We ran DFT-r2SCAN on CaMnN2 (Pnma) and found that its elastic tensor component C11 is 146 GPa, its elastic tensor component C12 is 44.5 GPa, its elastic tensor component C13 is 70.0 GPa, its elastic tensor component C22 is 207 GPa, its elastic tensor component C23 is 49.9 GPa and its elastic tensor component C33 is 165 GPa.
When triclinic Sr4Zr3TiO12 (P-1) is calculated with DFT-r2SCAN, the elastic tensor component C24 is 7.2 GPa, the elastic tensor component C25 is 1.3 GPa, the elastic tensor component C26 is -1.8 GPa, the elastic tensor component C34 is 7.8 GPa, the elastic tensor component C35 is -1.0 GPa and the elastic tensor component C36 is 4.2 GPa.
When monoclinic Ag2CuP2O7 (C2/c) is calculated with DFT-r2SCAN, the elastic tensor component C44 is 20.0 GPa, the elastic tensor component C55 is 6.9 GPa, the elastic tensor component C66 is 21.3 GPa, the elastic tensor component C15 is 11.9 GPa, the elastic tensor component C25 is 6.9 GPa and the elastic tensor component C35 is 17.9 GPa.
We ran DFT-r2SCAN on Mn2CoGe (Imm2) and found that its elastic tensor component C44 is 51.7 GPa, its elastic tensor component C55 is 76.6 GPa and its elastic tensor component C66 is 106 GPa.
We ran DFT-r2SCAN on orthorhombic Nb12WAl3 (Pmmm) and found that its elastic tensor component C11 is 290 GPa, its elastic tensor component C12 is 117 GPa, its elastic tensor component C13 is 124 GPa, its elastic tensor component C22 is 293 GPa, its elastic tensor component C23 is 113 GPa and its elastic tensor component C33 is 299 GPa.
When Au4Ge (Cmmm) is calculated with DFT-r2SCAN, the elastic tensor component C11 is 146 GPa, the elastic tensor component C12 is 126 GPa, the elastic tensor component C13 is 89.8 GPa, the elastic tensor component C22 is 133 GPa, the elastic tensor component C23 is 125 GPa and the elastic tensor component C33 is 144 GPa.
When Y2CoNi (P21/m) is calculated with DFT-r2SCAN, the elastic tensor component C11 is 92.5 GPa, the elastic tensor component C12 is 57.0 GPa, the elastic tensor component C13 is 51.9 GPa, the elastic tensor component C22 is 107 GPa, the elastic tensor component C23 is 57.4 GPa and the elastic tensor component C33 is 108 GPa.
When monoclinic Sc3Ga4Al2 (C2/m) is calculated with DFT-r2SCAN, the elastic tensor component C44 is 76.4 GPa, the elastic tensor component C55 is 49.3 GPa, the elastic tensor component C66 is 74.2 GPa, the elastic tensor component C15 is -10.3 GPa, the elastic tensor component C25 is -2.1 GPa and the elastic tensor component C35 is -22.3 GPa.
We ran r²SCAN+rVV10 on triclinic C16H22CdN4O8 (P-1) and found that its elastic tensor component C45 is 1.0 GPa, its elastic tensor component C46 is -2.8 GPa and its elastic tensor component C56 is 2.2 GPa.
When monoclinic Zr2CuGe (P21/m) is calculated with DFT-r2SCAN, the elastic tensor component C46 is -11.4 GPa.
We ran DFT-r2SCAN on monoclinic AgAsO2 (C2) and found that its elastic tensor component C44 is 19.9 GPa, its elastic tensor component C55 is 14.9 GPa, its elastic tensor component C66 is 19.1 GPa, its elastic tensor component C15 is 13.8 GPa, its elastic tensor component C25 is 2.6 GPa and its elastic tensor component C35 is 0.1 GPa.
We ran DFT-r2SCAN on triclinic Sm2Cu(SO4)2(TeO3)2 (P-1) and found that its elastic tensor component C11 is 121 GPa, its elastic tensor component C12 is 24.5 GPa, its elastic tensor component C13 is 41.5 GPa, its elastic tensor component C22 is 103 GPa, its elastic tensor component C23 is 39.1 GPa and its elastic tensor component C33 is 84.8 GPa.
When Ba2Al7Ge (P-4m2) is calculated with DFT-r2SCAN, the elastic tensor component C11 is 89.7 GPa, the elastic tensor component C12 is 36.3 GPa, the elastic tensor component C13 is 32.6 GPa, the elastic tensor component C33 is 110 GPa, the elastic tensor component C44 is 46.0 GPa and the elastic tensor component C66 is 33.8 GPa.
We ran DFT-r2SCAN on cubic BaPtSn (P213) and found that its elastic tensor component C11 is 77.9 GPa, its elastic tensor component C12 is 47.1 GPa and its elastic tensor component C44 is 19.3 GPa.
When monoclinic NiRuSe4 (P21/c) is calculated with DFT-r2SCAN, the elastic tensor component C11 is 229 GPa, the elastic tensor component C12 is 36.0 GPa, the elastic tensor component C13 is 37.5 GPa, the elastic tensor component C22 is 243 GPa, the elastic tensor component C23 is 50.2 GPa and the elastic tensor component C33 is 236 GPa.
We ran DFT-r2SCAN on tetragonal VFeRh2 (P4/mmm) and found that its elastic tensor component C11 is 290 GPa, its elastic tensor component C12 is 163 GPa, its elastic tensor component C13 is 178 GPa, its elastic tensor component C33 is 323 GPa, its elastic tensor component C44 is 133 GPa and its elastic tensor component C66 is 157 GPa.
When CaPtSbO6 (P-31c) is calculated with DFT-r2SCAN, the elastic tensor component C11 is 243 GPa, the elastic tensor component C12 is 130 GPa, the elastic tensor component C13 is 70.9 GPa, the elastic tensor component C33 is 106 GPa, the elastic tensor component C44 is 50.8 GPa and the elastic tensor component C15 is 12.2 GPa.
We ran DFT-r2SCAN on monoclinic VNiPd (C2/m) and found that its elastic tensor component C11 is 315 GPa, its elastic tensor component C12 is 182 GPa, its elastic tensor component C13 is 127 GPa, its elastic tensor component C22 is 270 GPa, its elastic tensor component C23 is 201 GPa and its elastic tensor component C33 is 230 GPa.
We ran r²SCAN+U on monoclinic NiAl2TeO6 (C2/c) and found that its elastic tensor component C46 is 4.9 GPa.
When Y6BiAs3P2 (C2/m) is calculated with r²SCAN+rVV10, the elastic tensor component C44 is 81.0 GPa, the elastic tensor component C55 is 47.5 GPa, the elastic tensor component C66 is 43.4 GPa, the elastic tensor component C15 is 17.9 GPa, the elastic tensor component C25 is -8.8 GPa and the elastic tensor component C35 is -7.9 GPa.
We ran DFT-r2SCAN on monoclinic Ta2Fe3Pt4 (C2/m) and found that its elastic tensor component C11 is 369 GPa, its elastic tensor component C12 is 194 GPa, its elastic tensor component C13 is 151 GPa, its elastic tensor component C22 is 294 GPa, its elastic tensor component C23 is 211 GPa and its elastic tensor component C33 is 307 GPa.
When Sr2NiF8 (C2/m) is calculated with r²SCAN+U (remark: elastically unstable), the elastic tensor component C11 is 131 GPa, the elastic tensor component C12 is 15.3 GPa, the elastic tensor component C13 is 61.3 GPa, the elastic tensor component C22 is 103 GPa, the elastic tensor component C23 is 24.2 GPa and the elastic tensor component C33 is 129 GPa.
We ran DFT-r2SCAN on Rb3NpO4(OH)2·H2O (P21/c) and found that its elastic tensor component C46 is -0.2 GPa.
When triclinic HgAsP (P-1) is calculated with r²SCAN+rVV10, the elastic tensor component C24 is 2.4 GPa, the elastic tensor component C25 is -0.5 GPa, the elastic tensor component C26 is -9.1 GPa, the elastic tensor component C34 is -0.6 GPa, the elastic tensor component C35 is -0.9 GPa and the elastic tensor component C36 is 14.7 GPa.
When monoclinic La6C3F2 (C2/m) is calculated with DFT-r2SCAN, the elastic tensor component C11 is 129 GPa, the elastic tensor component C12 is 42.8 GPa, the elastic tensor component C13 is 42.2 GPa, the elastic tensor component C22 is 128 GPa, the elastic tensor component C23 is 42.1 GPa and the elastic tensor component C33 is 85.2 GPa.
We ran DFT-r2SCAN on triclinic Ta4Nb5Pd2 (P-1) and found that its elastic tensor component C11 is 259 GPa, its elastic tensor component C12 is 148 GPa, its elastic tensor component C13 is 145 GPa, its elastic tensor component C22 is 266 GPa, its elastic tensor component C23 is 158 GPa and its elastic tensor component C33 is 276 GPa.
When monoclinic CsOH·3H2O (P21/c) is calculated with r²SCAN+rVV10, the elastic tensor component C46 is 1.3 GPa.
We ran r²SCAN+rVV10 on monoclinic Ti3Sn5S12 (Pm) and found that its elastic tensor component C44 is 18.6 GPa, its elastic tensor component C55 is 24.5 GPa, its elastic tensor component C66 is 28.5 GPa, its elastic tensor component C15 is -1.1 GPa, its elastic tensor component C25 is -1.1 GPa and its elastic tensor component C35 is 0.8 GPa.
We ran r²SCAN+rVV10 on cotunnite (PbCl2) (Pnma) and found that its elastic tensor component C44 is 11.9 GPa, its elastic tensor component C55 is 6.5 GPa and its elastic tensor component C66 is 25.6 GPa.
We ran DFT-r2SCAN on orthorhombic NdIrGe2 (Immm) and found that its elastic tensor component C11 is 215 GPa, its elastic tensor component C12 is 64.1 GPa, its elastic tensor component C13 is 100 GPa, its elastic tensor component C22 is 250 GPa, its elastic tensor component C23 is 73.0 GPa and its elastic tensor component C33 is 199 GPa.
When Sc6Ge2SeS3 (C2/m) is calculated with DFT-r2SCAN, the elastic tensor component C11 is 196 GPa, the elastic tensor component C12 is 37.8 GPa, the elastic tensor component C13 is 36.0 GPa, the elastic tensor component C22 is 163 GPa, the elastic tensor component C23 is 68.8 GPa and the elastic tensor component C33 is 165 GPa.
We ran r²SCAN+rVV10 on tetragonal Sr2PtSbN (P4/mmm) and found that its elastic tensor component C11 is 98.1 GPa, its elastic tensor component C12 is 32.5 GPa, its elastic tensor component C13 is 32.4 GPa, its elastic tensor component C33 is 331 GPa, its elastic tensor component C44 is 25.2 GPa and its elastic tensor component C66 is 33.6 GPa.